Simulation summary

- β-Si3N4, Nb_Si, 1 in 18: r²SCAN net spin moment of the cell 1 μB
- Cd7 Se3 Te4 (space group R3m), Bi_Te (site 2 of 4), 1 in 12: PBEsol (remark: doubtful: the moment doesn't fit the electron count, so bands are partly filled on this k-mesh) net spin moment of the cell 0.556 μB, largest spin moment on one atom 0.120 μB
- calcium manganese selenide Ca5MnSe6 (space group C2/m), V_Ca⁰ (site 1 of 3), 36-atom cell: LDA net spin moment of the cell 13 μB, largest spin moment on one atom 4.539 μB
- hexagonal K3Bi (space group P6_3/mmc), S_Bi, 1 in 6: r²SCAN (remark: doubtful) net spin moment of the cell 0.498 μB, largest spin moment on one atom 0.017 μB